First-principles data

## Al23Ge2N36Y11 [P1, triclinic]
r²SCANh results
formation energy: -1.55 eV/atom

## Hf3Li18N17ScZr5 [P1, triclinic]
r2SCAN meta-GGA results
formation energy: -1.28 eV/atom

## GePd3Sn2 [P21/c, monoclinic]
r2SCAN meta-GGA results
formation energy: -0.47 eV/atom

## Lu4Hf3Se12 [C2/m]
r²SCAN+D4 results
formation energy: -1.79 eV/atom

## Pt2SbTe [Pmmn, orthorhombic]
r2SCAN meta-GGA results
formation energy: -0.31 eV/atom

## MnO6V2 [C2/c, monoclinic]
r²SCAN+U results
formation energy: -2.33 eV/atom
measured: MnO6V2 (C2/m): formation enthalpy = -477.9 kcal/mol, or -2.303 eV/atom (powder, 298.15 K, from the elements, solution calorimetry)

## CaN4 [I41/amd, tetragonal]
DFT (PBEsol) results
formation energy: -0.34 eV/atom

## Ag2S [Cmcm, orthorhombic]
r²SCANh results
formation energy: -0.16 eV/atom
measured: Ag2S (rhombic, P21/c): formation enthalpy = -32 kJ/mol (298 K)

## SrSiO3 [P-1]
r2SCAN meta-GGA results
formation energy: -3.23 eV/atom
measured: SrSiO3 (C2/c): formation enthalpy = -371.2 kcal/mol (single crystal, 298 K)

## Be2N2Zn [P-3m1, trigonal]
r2SCAN meta-GGA results
formation energy: -0.72 eV/atom

## ClNbO2 [P4/n, tetragonal]
r2SCAN meta-GGA results
formation energy: -2.48 eV/atom

## Cd7Pt3 [Imm2, orthorhombic]
r2SCAN meta-GGA results
formation energy: -0.29 eV/atom

## CTi2Tl MAX phase
r2SCAN meta-GGA results
formation energy: -0.69 eV/atom

## La2O6S [C2/c, monoclinic]
HSE06 hybrid DFT results
formation energy: -2.84 eV/atom

## Cu3NaS2 [I-42d, tetragonal]
r²SCAN+rVV10 results
formation energy: -0.49 eV/atom

## Ti10Mo6N15 [P4/mmm]
r2SCAN meta-GGA results
formation energy: -1.35 eV/atom